DFT results

Task: estimate the PET-MAD-S 1.6 (machine-learned potential) result for Fr2Se [Fm-3m].
Answer: frequency of the lowest Γ-point optical mode (negative values denote imaginary frequencies) 48.04 cm⁻¹

Q: What does r²SCAN give for a neutral N vacancy (2-fold site) in Cs2N3Br [P4/mbm] (24-atom cell)?
A: The total spin moment per cell is 1 Bohr magnetons and the maximum atom-resolved spin moment is 0.187 Bohr magnetons.

Task: estimate the PBEsol result for Ru on the Co site in NbCoCuIn [F-43m] (1 in 8).
Answer: ΔE_sub 0.20 eV

Task: estimate the MACE-MPA-0 (machine-learned potential) result for Hg substituting for Zn (site 3 of 3) in Zn7Al [P-6m2] (1 in 21) (remark: doubtful: it relaxed to a cell whose proportions differ from the given one's by over 8%).
Answer: ΔE_sub 0.41 eV